Calculated properties

DFT-r2SCAN gives the MgLaPt4Al2(11-20) surface in R-3m (10.7 Å thick layer) a work function of 4.14 eV.
DFT (LDA) gives a (001)-oriented film of Fe2PdNi6 (approximately 7 Å thick, indexed in the ordered unit cell, with Pt on the outermost Ni sites) a work function of 4.86 eV.
MS1 gives the W5Ag3(100) surface in Immm (8.3 Å thick layer) a work function of 4.10 eV.
DFT-PBEsol gives the Co4Ga3Ge(110) surface in P4/mmm (6.0 Å thick layer) a work function of 4.90 eV.
optB88-vdW predicts that a (11-20)-oriented film of W2C (roughly 10 angstroms thick) has a work function of 4.08 eV.
TM predicts that the Hf4TiN4(001) surface in I4/m (4.5 Å thick layer) has a work function of 2.89 eV.
HISS predicts that the Pt5NiGeSi2(100) surface in I-4m2 (5.8 Å thick layer) (remark: doubtful: the cell's symmetry or starting geometry may have kept it from a lower structure) has a work function of 5.05 eV.
DFT-PBEsol gives the BaCaGa(101) surface in P4/nmm (12.9 Å thick layer) a work function of 2.43 eV.
r²SCAN+SOC predicts that the Ti2NbIn(110) surface in P4/mmm (9.4 Å thick layer) has a work function of 4.44 eV.
DFT (LDA) gives a two-dimensional structure of CaC12 in P6/mmm (N = 2 layers) a work function of 3.86 eV.
DFT-PBEsol predicts that the SrCuNiP2(100) surface in I-4m2 (10.0 Å thick layer) has a work function of 3.55 eV.
optB86b-vdW predicts that the (110) surface of V4Mo5 in I4/mmm (12.9 Å film) has a work function of 4.77 eV.
DFT-r2SCAN gives the Pd3AuCu(001) surface in C2/c (6.7 Å thick layer) a work function of 5.19 eV.
rev-vdW-DF2 predicts that the LaRuSi2(010) surface in P2_1/m (4.1 Å thick layer) has a work function of 3.53 eV.
DFT-PBEsol predicts that the CaMgAu4In2(11-20) surface in R-3m (9.5 Å thick layer) has a work function of 3.98 eV.
DFT-HSE06 gives the MgGdAg(10-10) surface in P-62m (6.6 Å thick layer) (remark: not the ground state; doubtful: the cell's symmetry or starting geometry may have kept it from a lower structure) a work function of 3.21 eV.
r²SCAN+SOC gives the Sc5Bi4Te(100) surface in I4/m (9.3 Å thick layer) a work function of 3.81 eV.
TASK gives the Ta2Ir2AlSb(110) surface in I-42d (4.3 Å thick layer) a work function of 3.98 eV.
BEEF-vdW gives the Hf5TaFe4(110) surface in P4/mmm (8.8 Å thick layer) a work function of 4.42 eV.
DFT (LDA) gives a (110)-oriented film of RuB2 (t ≈ 7 Å, outermost B atoms replaced with P) a work function of 5.18 eV.
DFT (LDA) predicts that the (110) surface of HfAuCuZn in F-43m (4.5 Å film) has a work function of 4.51 eV.
r²SCAN+D3(BJ)-ATM predicts that the RbK2PtO4(100) surface in I-4m2 (15.8 Å thick layer) has a work function of 4.58 eV.
DFT-r2SCAN predicts that the tetragonal CsO2(001) surface in I4/mmm (17.9 Å thick layer) has a work function of 4.33 eV.
r²SCAN+rVV10 predicts that the (010) surface of TaNiGe in Pnma (3.7 Å film) has a work function of 4.58 eV.